Compound; Space group; System; Theory; CBM depth below vacuum [eV]
ordered YGa0.5Al0.5N2 (010); Cm; film 8.7 angstroms in thickness; HSE06@PBE; 1.9
wurtzite cadmium oxide (10-10); P63mc; film 15.7 angstroms in thickness; DFT-HSE06; 5.2
InN6Sc2Y3; -; film, in (010) orientation,, film thickness ca. 7 Å, Miller indices {110} in the underlying tetragonal lattice, La substitution at the outermost Y positions; DFT-r2SCAN; 1.4
2H-aluminum phosphide (11-20); -; film 5.8 angstroms in thickness; DFT-PBEsol; 4.6